Simulation summary

r²SCAN+rVV10 gives the reaction Si-H* + SiH3(NSi2H6) → Si-NSi2H6* + SiH4 (ligand's swap with surface hydrogen) on H-saturated Si(100)-2×1 (two H per dimer, one on each Si) (1.18 nm² cell) a zero-point correction to the adsorption energy of the unreacted molecule of 0.03 eV and a ΔZPVE from isolated reactants to isolated products of -0.03 eV.